compound  symmetry  functional  calculated smallest valence-to-conduction band gap at the same k-point [eV]
gold vanadium telluride (Au3VTe4)  #215  LDA  0.738